First-principles data

low-density a-InGaZnO4 (ρ = 5.53 g/cm³), O atom (bonded to 1 In, 1 Ga and 2 Zn at 1.84 to 2.15 Å), quenched sample no. 3, free of defects
functional: r2SCAN
remark: such values missed their lab check; a learned potential made the glass; the sign means little, as η is near 1
quadrupole coupling C_Q of ¹⁷O: 2.65 MHz
field-gradient asymmetry η: 0.90

Cu solute atom at the Σ3 (112) symmetric tilt grain boundary about [1-10] in fcc Al, lowest-energy site, one solute atom per 0.78 nm²
functional: r2SCAN
shortest Cu-Al distance from the solute: 2.61 Å
Bader charge of the Cu solute: -1.21 e
Voronoi volume of the Cu solute: 14.6 Å³

Si0.5Ge0.5(100)-(2×1), with one H on each dimer atom, after replacing 4.9 H per nm² by Br, removal of one surface atom as SiBr(g), 1.23 nm² cell
functional: HSE06//r2SCAN+rVV10
remark: not checked against measurements; an upper bound; one random arrangement of the alloy
removal energy (at the easiest site found, with any ligands taken from the surface): 5.38 eV

adsorbed SiCl3 on Co/Si-terminated CoSi2(110)
functional: RPBE//rev-vdW-DF2
remark: the same calculation in rev-vdW-DF2 missed its lab check
formation energy (against HCl(g), SiH4(g) and H2(g)): -2.31 eV